{"formula": "Na2BaSrAs2", "sg": "P-4m2, #115", "xc": "SCAN+rVV10", "cell volume per atom [Å^3/atom]": 32}
{"formula": "CaIn2Si2", "sg": "P-3m1, #164", "xc": "DFT (PBEsol)", "cell volume per atom [Å^3/atom]": 24}